We ran DFT-PBEsol on S substituting for O (site 1 of 3) in LiBa5Nb4O15 (space group R-3m) (1 in 15) and found that its ΔE_sub is 3.63 eV.

We ran DFT-PBEsol on a neutral Ga monovacancy (VGa) in GaIn2Mg7 (space group No. 156) (vs. pure elements, 70 atoms/cell) and found that its formation enthalpy is 0.98 eV.

When neutral H at an interstitial site (H_i) in RhRuLaAs2 (space group No. 119) (cell size N_atoms = 25) is calculated with SOGGA11, the DOS near E_F (about ±0.4 eV) is 0.561 states/eV per atom.

When M-NbDyO4 is calculated with DFT-r2SCAN, the largest local magnetic moment (spin contribution) is 4.926 Bohr magnetons.

We ran r²SCAN+SOC on the (0 1 0) surface of CdPt2Ca2 (space group No. 71) (slab thickness = 11.6 Å) and found that its work function Φ is 3.37 eV.

When a neutral Au-on-Cs antisite (AuCs) (site 1 of 3) in Au2RbCs3P2 (space group No. 6) (vs. pure elements, 32 atoms/cell) is calculated with PET-OMat-S (machine-learned potential), the formation enthalpy is 0.13 eV.

We ran DFT (LDA) on substitutional F on the O site (FO) in GeCu2O4 (space group No. 15) (sublattice concentration 1/16) (remark: doubtful: it includes the strain energy of another functional's geometry) and found that its ΔE_sub is -0.65 eV.

When the (110) surface of MgTaRh2 (space group P4/mmm) (8.6 Å film) is calculated with DFT-HSE06, the calculated E_g is 0.00 eV.

We ran DFT-PBEsol on substitutional N on the O site (NO) (site 3 of 4) in Ti2ZrCaO7 (space group No. 5) (sublattice concentration 1/21) and found that its total spin magnetic moment of the cell is 1 Bohr magnetons and its largest local magnetic moment (spin contribution) is 0.609 Bohr magnetons.

When substitutional Y on the W site (YW) (site 2 of 2) in gamma-WO3 (sublattice concentration 1/8) is calculated with evGW0@r²SCAN (remark: doubtful: the k-mesh, or the interpolation on it, may be too coarse), the calculated widest gap in the density of states around E_F is 1.624 eV and the calculated energy separation between the highest filled and lowest empty states is 1.624 eV. Experiment gives undoped WO3 (P21/c) a band gap of 2.8 eV (approximate).

We ran r²SCAN+D3(BJ)+SOC on the (11-20) surface of YLaPS (space group No. 160) (slab thickness = 8.1 Å) and found that its work function Φ is 2.77 eV.

When the (11-20) surface of OsKF6 (space group No. 148) (slab thickness = 11.3 Å) is calculated with DFT-r2SCAN, the net magnetic moment μ is 0.38 μ_B/atom.

We ran PBE0 on Ca2HFBrCl (space group No. 24) and found that its calculated E_g is 6.33 eV.

When Nb substituting for Si (site 2 of 2) in Y2Si2O7 (space group P21/m) (1 in 8) is calculated with OFR2 (remark: doubtful: it includes the strain energy of another functional's geometry), the ΔE_sub is 2.32 eV.

We ran DFT-PBEsol on Mg2Sr3BaS4Br4 (space group No. 38) (remark: doubtful) and found that its effective mass of electrons is 0.36 m₀.

We ran DFT-PBEsol on AuSb (space group No. 225) and found that its DOS near E_F (about ±0.4 eV) is 0.487 states/eV per atom.